Calculated properties

Crystal & Space group & System & Functional & Remark & Result \\
\hline
HfZrCu & I4mm & - & PBEsol+SOC & - & density of states within about 0.2 eV of the Fermi level 0.552 states/eV per atom; mean Fermi velocity 3.839 10⁵ m/s \\
Sr2Au2ZnSi5 & Amm2 & - & LDA & - & density of states within about 0.2 eV of the Fermi level 0.357 states/eV per atom \\
CrMn2Ga & Fm-3m & -1.2% biaxial strain in the (001) plane & PBEsol & doubtful & density of states within about 0.2 eV of the Fermi level 0.778 states/eV per atom; mean Fermi velocity 2.249 10⁵ m/s; spin polarisation near the Fermi level -72.24 %; largest spin moment on one atom 0.911 μB; energy relative to the unstrained cell 2.926 meV/atom; mean in-plane stress, positive in tension -3.457 GPa \\
WNbCu3Al3 & P4mm & - & r2SCAN & - & density of states within about 0.2 eV of the Fermi level 0.591 states/eV per atom \\
RhZn$_{2}$Ga & #194 & - & PBEsol & - & density of states within about 0.2 eV of the Fermi level 0.455 states/eV per atom; shear modulus (Hill average) 42.01 GPa; Young's modulus (Hill average) 114.0 GPa; elastic constant C11 214.5 GPa; elastic constant C12 128.4 GPa; elastic constant C13 87.06 GPa \\
Li$_{2}$Al & #63 & cell parameters taken from Li$_{2}$Ga & OFR2 & - & density of states within about 0.2 eV of the Fermi level 0.251 states/eV per atom \\
LuPd2Sn & Fm-3m & +0.75% shear strain between [001] and [110] & r2SCAN+SOC & - & density of states within about 0.2 eV of the Fermi level 0.411 states/eV per atom; mean Fermi velocity 6.025 10⁵ m/s; energy relative to the unstrained cell 0.122 meV/atom; shear stress 0.294 GPa \\
Mo$_{4}$Pt$_{3}$Ir & #35 & - & r2SCAN+rVV10 & - & density of states within about 0.2 eV of the Fermi level 0.505 states/eV per atom \\